First-principles data

At the RPBE level, P diffusion along the Σ3 (112)[1-10] symmetric tilt grain boundary in fcc Rh (remark: the same calculation in r2SCAN missed its lab check) shows an energy of the substitutional P above the most stable state of P there of 0.70 eV, an energy of the pair of substitutional P and a vacancy on Rh sites above the most stable state of P there of 1.59 eV and an energy of the P interstitial or interstitialcy above the most stable state of P there of 0.00 eV.